Calculations on the band of the bend of OH bonded to Si (mixed with the antisymmetric N-C stretch of CH3 bonded to N; the highest in wavenumber of 3 such; one mode per cell) at the reacting site after the step O-H* + SiMe2(NMe2)2 → O-SiMe(NMe2)2* + CH4 on amorphous SiO2 with 4.1 OH per nm² (1.5 nm² cell) with r²SCAN+rVV10 (remark: not checked against measurements; one small patch, and a learned potential made the glass; the product may have lower forms) yield an infrared intensity per cell for polarization perpendicular to the surface of 17 km/mol.
Calculations on the band of the scissor of SiH2 bonded to C and Ge (one mode per cell) at the reacting site after the step SiH3CH3(g) → SiH2CH3* + H* (at neighbouring atoms of two dimers in one row (bare Si and bare Ge)) on clean Si(001)-(2×1) surface (2.4 nm² supercell) with r²SCAN+rVV10 (remark: not checked against measurements; this method's intensities are noisy on Si and Ge, and weak ones by twofold or more; the product may have lower forms) yield an infrared intensity per cell for polarization perpendicular to the surface of 20 km/mol.
With rev-vdW-DF2, we obtain for the band of the N-H stretch of NH bonded to three Ga (one mode per cell) at the reacting site before the step H* + H* → H2(g) (at two bonded surface atoms (Ga-H and N-H)) on otherwise clean GaN(10-10) (1.3 nm² cell) (remark: not checked against measurements) an infrared intensity per cell for polarization perpendicular to the surface of 2.5 km/mol.
With r²SCAN+rVV10, we obtain for the band of the antisymmetric Hf-Cl stretch of Cl bonded to Hf (one mode per cell) at the reacting site after the step O-H* + HfCl4 → O-HfCl3* + HCl on 2×1-reconstructed (100) face of germanium with each row consisting of identically oriented OH–Ge–Ge–H dimers (1.3 nm² supercell) (remark: not checked against measurements; this method's intensities are noisy on Si and Ge, and weak ones by twofold or more; the product may have lower forms) an infrared intensity per cell for polarization perpendicular to the surface of 10 km/mol.
With r²SCAN+rVV10, we obtain for the band of the antisymmetric deformation of GeH3 bonded to Si (2 modes per cell) at the reacting site after the step GeH4(g) → GeH3* + H* (at the two atoms of one dimer (bare Si and bare Si)) on clean Si0.5Ge0.5(001)-2×1 (2.5 nm² supercell) (remark: not checked against measurements; this method's intensities are noisy on Si and Ge, and weak ones by twofold or more; the product may have lower forms) an infrared intensity per cell for polarization perpendicular to the surface of 2.5 km/mol.
With r²SCAN+rVV10, we obtain for the band of the bend of OH bonded to three In (the lower in wavenumber of 2 such; one mode per cell) at the reacting site before the step O-H* + MoO2Cl2 → O-MoO2Cl* + HCl on hydroxylated (111) surface of bixbyite In2O3 with a bridging OH density of 3.4 nm⁻² (1.8 nm² supercell) (remark: not checked against measurements) an infrared intensity per cell for polarization perpendicular to the surface of 1.0 km/mol.
Calculations on the band of the antisymmetric N-H stretch of NH2 bonded to two Mo (one mode per cell) at the reacting site after the step NH3 → NH2* + H* (NH3 dissociates at a bond to H) on bare Mo(110) (1.1 nm² cell) with r²SCAN+rVV10 (remark: not checked against measurements; the product may have lower forms) yield an infrared intensity per cell for polarization perpendicular to the surface of 0.0 km/mol.
Calculations on the band of the rock of NH2 bonded to Si (mixed with the Si-N stretch of NH2 bonded to Si; motion of the slab's own bonds; the higher in wavenumber of 2 such; 6 modes per cell) at the reacting site after the step N-MoF5* + NH3 → N-MoF4(NH2)* + HF (earlier: MoF6 binds at N-H and loses F as HF; one surface proton had also moved) on β-Si3N4(0001) with 6.0 NH2 and 6.0 NH per nm² (1.5 nm² cell) with PBEsol (remark: not checked against measurements; the product may have lower forms; less sure, as it couples to atoms that were held) yield an infrared intensity per cell for polarization perpendicular to the surface of 15 km/mol.
With PBEsol, we obtain for the band of the scissor of NH2 bonded to Al (the higher in wavenumber of 2 such; 2 modes per cell) on AlN(0001), with NH2 on three in four of the top Al atoms and NH3 on the rest (1.0 nm² cell) (remark: not checked against measurements; the slab has an unscreened polarization field) an infrared intensity per cell for polarization perpendicular to the surface of 0.0 km/mol.
Calculations on the band of the rock of CH3 bonded to C (mixed with the twist of CH2 bonded to C and S; the higher in wavenumber of 2 such; one mode per cell) at the reacting site after the step EtSH → SEt* + H* (EtSH dissociates at a bond to H) on adsorbate-free Ru(0001) (1.0 nm² supercell) with r²SCAN+rVV10 (remark: not checked against measurements; the product may have lower forms) yield an infrared intensity per cell for polarization perpendicular to the surface of 0.2 km/mol.
Calculations on the band of the bend of OH bonded to two Hf (the 3rd highest in wavenumber of 5 such; 3 modes per cell) on a-HfO2 terminated by OH at an areal density of 6.7 nm⁻² (1.2 nm² supercell) with PBEsol (remark: not checked against measurements; one small patch, and a learned potential made the glass) yield an infrared intensity per cell for polarization perpendicular to the surface of 42 km/mol.
With PBEsol, we obtain for the band of the antisymmetric Mo-F stretch of F bonded to Mo (mixed with the bend of OH bonded to two Al; 2 modes per cell) at the reacting site before the step O-H* + O-MoF5* → (O)2MoF4* + HF (earlier: MoF6 binds at O-H and loses F as HF) on (0001)-oriented α-Al2O3 with a hydroxylated surface (15.3 bridging OH sites/nm²) (1.4 nm² supercell) (remark: not checked against measurements; less sure, as it couples to atoms that were held; rough, from few k-points) an in-plane IR intensity per cell (x + y) of 600 km/mol.
Calculations on the band of the bend of OH bonded to three Zn (the higher in wavenumber of 2 such; 4 modes per cell) at the reacting site before the step O-H* + MoO2Cl2 → O-MoO2Cl* + HCl on hydroxylated wurtzite ZnO(0001), with 5.6 bridging OH per nm² (1.1 nm² cell) with rev-vdW-DF2 (remark: not checked against measurements; the slab has an unscreened polarization field) yield an infrared intensity per cell for polarization perpendicular to the surface of 2.5 km/mol.
With r²SCAN+rVV10, we obtain for the band of the Si-H stretch of SiH bonded to two C and Si (2 modes per cell) at the reacting site before the step CH3(g) + H* → CH4(g) (at a surface Si atom) on H-covered 3C-SiC(001)-2×1 (1.5 nm² supercell) (remark: not checked against measurements) an infrared intensity per cell for polarization perpendicular to the surface of 25 km/mol.